DFT results

According to ωB97M-V//ωB97X-D3(BJ), the dissociation of InO⁻ into In⁻ and O in the gas phase (remark: not checked against measurements; an atom's spin-orbit lowering may be too small) has a dissociation energy at 0 K of 5.22 eV.
According to HSE06 on r2SCAN geometries, an O atom (bonded to 1 Ga and 3 Zn; 2.99 Å from the defect) at an O vacancy holding two H (charge 0; as two H on metals; the missing O was bonded to 4 Zn; nearest metals Zn at 1.7 Å, Zn at 1.8 Å, Zn at 2.8 Å, Zn at 2.9 Å and Zn at 3.7 Å) in non-crystalline Ga-Zn oxide of metal composition Ga:Zn = 1:5 (remark: such values missed their lab check; a learned potential made the glass) has a quadrupole coupling C_Q of ¹⁷O of -3.08 MHz.
At the a collision-limit estimate on CCSD(T)//PBE0-D3(BJ) level, the gas-phase reaction GaF2Cl → GaFCl + F (remark: not checked against measurements) shows a log10 of an upper bound on the high-pressure rate constant in s⁻¹ (200 °C) of -38.7, a log10 of an upper bound on the high-pressure rate constant in s⁻¹ (300 °C) of -29.0 and a log10 of an upper bound on the high-pressure rate constant in s⁻¹ (400 °C) of -22.1.
According to LAK on r2SCAN geometries, an O atom (bonded to 1 In and 2 Ga; 3.86 Å from the defect) at interstitial H (charge +1; as a hydroxyl; nearest metals In at 2.7 Å, Ga at 2.9 Å, In at 2.9 Å, Ga at 3.2 Å and Ga at 3.3 Å) in a-In–Ga–Zn–O with cation ratio In:Ga:Zn = 1:2:1 (remark: such values missed their lab check; a learned potential made the glass; includes a lasting rearrangement of the glass) has a quadrupole coupling C_Q of ¹⁷O of 4.59 MHz.